| compound | space group | method | density of states within about 0.4 eV of the Fermi energy [states/eV per atom] |
|---|---|---|---|
| Pd6BiO8 | Fm-3m, No. 225 | BLYP | 0.225 |